Computed values

* fluorinated monoclinic HfO2(-111), with 18.3 F per nm², surface Hf atom (bonded to 3 O and 4 F, and to S of the adsorbate; 2.1 Å below the adsorbate-free surface's top heavy atom) beside intact adsorbed H2S, coverage 0.76 per nm²: r2SCAN+rVV10 (remark: the surface is metastable, as it has a lower form; a bond of the surface opens) d_min(Hf–O) 1.95 Å, length of the longest hafnium–oxygen bond 2.27 Å, d_min(Hf–F) 2.04 Å, length of the longest hafnium–fluorine bond 2.37 Å, length of the Hf-S bond to the adsorbed species 2.94 Å